Computed values

Q: What does SCAN+rVV10 give for Ti2Ag3 [I4/mmm] (remark: doubtful: it includes the strain energy of another functional's geometry)?
A: The formation enthalpy is 0.02 eV atom⁻¹.

Task: estimate the PET-OMAD-S (machine-learned potential) result for CdHgZn2S4 (cadmium mercury zinc sulfide) [Aem2].
Answer: formation enthalpy -0.61 eV atom⁻¹

Task: estimate the HSE06+D3(BJ) result for LaH2I [R-3m] (remark: doubtful: it includes the strain energy of another functional's geometry).
Answer: formation enthalpy -1.24 eV atom⁻¹

Q: What does r2SCAN+SOC give for Ta3W4 [I4/mmm] (remark: doubtful: it includes the strain energy of another functional's geometry)?
A: The formation enthalpy is -0.11 eV atom⁻¹.

Q: What does DFT-LDA give for SnMo2S4Te2 [P3m1] (remark: doubtful: it includes the strain energy of another functional's geometry)?
A: The formation enthalpy is -0.45 eV atom⁻¹.

Task: estimate the MACE-MPA-0 (machine-learned potential) result for Cu2GaAlS4 [Ama2].
Answer: formation enthalpy -0.66 eV atom⁻¹

Task: estimate the DFT-LDA result for MgZn2Se3 [P-3m1] (remark: doubtful: it includes the strain energy of another functional's geometry).
Answer: formation enthalpy -0.67 eV atom⁻¹

Q: What does r2SCAN+rVV10 give for CrPt3S8 (chromium platinum sulfide) [C2/m] (remark: doubtful: it includes the strain energy of another functional's geometry)?
A: The formation enthalpy is -0.57 eV atom⁻¹.

Q: What does SCAN+rVV10 give for ZrS2 (zirconium sulfide) [R-3m]?
A: The formation enthalpy is -1.84 eV atom⁻¹.
In experiments on ZrS2 (trigonal, P-3m1), the formation enthalpy is -569 kJ/mol.

Task: estimate the PET-OMat-S+D3(BJ) (machine-learned potential) result for Cd5SnS5Se [Cm].
Answer: formation enthalpy -0.59 eV atom⁻¹

Q: What does r2SCAN meta-GGA give for Ag2FeSe2O6 [R-3m] (remark: not the ground state)?
A: The formation enthalpy is -0.73 eV atom⁻¹.

Task: estimate the rVV10 result for SnHfMoSe6 [P3m1].
Answer: formation enthalpy -0.58 eV atom⁻¹

Task: estimate the HSE06 hybrid DFT result for Mg3Cd3S4Se2 [P3m1].
Answer: formation enthalpy -1.11 eV atom⁻¹

Task: estimate the HSE06 hybrid DFT result for BaLi4P2 [R-3m].
Answer: formation enthalpy -0.90 eV atom⁻¹

Q: What does MACE-MPA-0 (machine-learned potential) give for intermetallic Ni2PbGa2 [P63/mmc]?
A: The formation enthalpy is -0.11 eV atom⁻¹.

Q: What does MACE-MPA-0 (machine-learned potential) give for HfNbInC [P-3m1]?
A: The formation enthalpy is -0.61 eV atom⁻¹.

Q: What does LAK give for In2NbVO8 (indium niobium vanadium oxide) [P2]?
A: The formation enthalpy is -2.45 eV atom⁻¹.

Task: estimate the DFT (PBEsol) result for Ag2B2S3Se [P1] (P1-type order, 42% pairs of dissimilar atoms).
Answer: formation enthalpy -0.23 eV atom⁻¹

Task: estimate the MS-PBEl result for LaCoIrAsP [C222].
Answer: formation enthalpy -0.83 eV atom⁻¹

Task: estimate the rSCAN result for ordered InTe0.5Se0.5 [P-6m2] (remark: doubtful: it includes the strain energy of another functional's geometry).
Answer: formation enthalpy -0.55 eV atom⁻¹

Q: What does PET-OMat-S (machine-learned potential) give for BaSrMg5Au5 [Pmmm]?
A: The formation enthalpy is -0.57 eV atom⁻¹.

Task: estimate the HSE06 hybrid DFT result for ZrTi5AlSb2 [Amm2].
Answer: formation enthalpy -0.47 eV atom⁻¹

Task: estimate the DFT-LDA result for TaNbAu8Ag2 [P4/mmm] (remark: doubtful: it includes the strain energy of another functional's geometry).
Answer: formation enthalpy -0.09 eV atom⁻¹

Task: estimate the PET-MAD-S 1.6 (machine-learned potential) result for K3RbPbP2 [R3m].
Answer: formation enthalpy -0.20 eV atom⁻¹